SiH3 adsorbed on O-precovered (17.7 nm⁻²) Si-terminated Mo3Si(110), in-plane cell area 1.35 nm² / rev-vdW-DF2 (remark: the surface itself rearranges; the layer rearranges into a lower form than its reference; the layer has a lower arrangement that the search missed; may include a further rebuilding of the surface) / shortest Si_ads–Si_surf distance: 2.33 Å / length of the Si–H bond in the adsorbed state: 1.49 Å
SiH2I on Ni/Si-terminated NiSi(111) with 1.7 preadsorbed CH2CHCH2 per nm², in-plane cell area 1.16 nm² / rev-vdW-DF2 / shortest Si_ads–Si_surf distance: 2.35 Å / length of the Si–H bond in the adsorbed state: 1.50 Å / length of the Si–I bond in the adsorbed state: 2.50 Å
SiH2I adsorbed on Si-terminated PtSi(011) (axes b < a < c) precovered with 4.4 PF3 per nm², in-plane cell area 1.58 nm² / rev-vdW-DF2 (remark: the surface itself rearranges; the layer rearranges into a higher form than its reference, and a lower one may exist; an adsorbed state may be short-lived; the layer has a lower arrangement that the search missed; the search may have missed a lower arrangement of the layer) / shortest Si_ads–Si_surf distance: 2.35 Å / maximum Si-H bond length within the adsorbate: 1.49 Å / length of the Si–I bond in the adsorbed state: 2.48 Å
SiBr3N(CH3)2 on a tetragonal MoSi2(110) surface terminated by both Mo and Si atoms / rev-vdW-DF2 (remark: an adsorbate has partly split) / shortest Si_ads–Si_surf distance: 2.51 Å / minimum adsorbate–surface Br–Mo distance: 2.63 Å / maximum C-N bond length within the adsorbate: 1.47 Å / length of the N–Si bond in the adsorbed state: 1.74 Å / maximum Si-Br bond length within the adsorbate: 2.84 Å
SiH3SiHSiH3/Si-covered δ-Ni2Si(100) (b < a < c, Ni-terminated, 13.4 Si/nm²), in-plane cell area 1.05 nm² / rev-vdW-DF2 (remark: the surface itself rearranges) / shortest Si_ads–Si_surf distance: 2.34 Å / maximum Si-H bond length within the adsorbate: 1.50 Å / internal Si-Si bond length of the adsorbate: 2.35 Å
atomic Si adsorbed on Si-terminated NbSi2(10-12) precovered with 9.8 C per nm², in-plane cell area 1.53 nm² / rev-vdW-DF2 (remark: the surface itself rearranges; the layer rearranges into a lower form than its reference; an adsorbed state may be short-lived; the layer has a lower arrangement that the search missed; the search may have missed a lower arrangement of the layer; may include a further rebuilding of the surface; the layer is metastable) / shortest Si_ads–Si_surf distance: 2.34 Å / minimum adsorbate–surface Si–Nb distance: 2.92 Å